Within r2SCAN+rVV10, amorphous Si0.55Y0.36Ca0.09O1.73 (remark: a learned potential made the glass; this method failed its lab check; its conductivities tend to be low) is found to have an Allen-Feldman thermal conductivity at 300 K of 0.709 W m⁻¹ K⁻¹ and a thermal diffusivity α at 300 K of 0.342 mm²/s.